Calculated properties

Gd3NSe3 [Pnma] | r²SCAN | ∂E_g/∂p -67.3 meV/GPa | theoretical band-gap deformation potential dE_g/d ln V 4.10 eV | theoretical direct-gap volume deformation potential a_V 4.21 eV | normalized volume derivative of the magnetic moment, (V/M)(dM/dV) 0.02 | incompressibility K 61.0 GPa
C8H8CuN6O4 [P21/c, #14] | r2SCAN+rVV10 | ∂E_g/∂p -65.6 meV/GPa | theoretical band-gap deformation potential dE_g/d ln V 1.11 eV | theoretical direct-gap volume deformation potential a_V 0.75 eV | incompressibility K 17.0 GPa